DFT results

DFT (LDA) gives a sheet of Ga1 In1 S1 Se1 in P3m1 (3 ML) a mean electron mass of 0.17 m_e.
DFT-PBEsol gives O replacing N (next to 6 Hf) in Hf2 N3 Zr2 in R3m (substitution level 1/12) a lattice constant a of 3.187 Å, a lattice constant c of 31.54 Å, a mean distance from the doped site to its 6 nearest neighbours of 2.289 Å and a change in volume per atom of -0.008 %.
revPBE predicts that the (010) surface of PtNiGeSi in Pmc21 (12.0 Å film) has a density of states within about 0.2 eV of the Fermi level of 0.487 states/eV per atom.
rSCAN predicts that Ag1 F2 Li1 (100) in Pmn21 (t_film = 6.3 Å) (remark: doubtful: it includes the strain energy of another functional's geometry) has a surface energy of 0.39 J/m2.